Simulation summary

4H-SiC, interstitial O atom next to an interstitial O atom (O_i–O_i), 4H polytype, charge -1, spin 1/2, about C1 symmetry, nucleus: C with 4 Si at 1.84 to 2.00 Å and 1 O at 2.10 Å, with the most spin by HSE06 (remark: this charge is never the stable one) → principal ¹³C hyperfine coupling constant of smallest magnitude 42.8 MHz, A(¹³C) principal value (second largest in magnitude) 44.3 MHz, largest-magnitude principal value of the ¹³C hyperfine tensor 160 MHz, core-polarization contribution to the ¹³C isotropic hyperfine coupling constant -43.8 MHz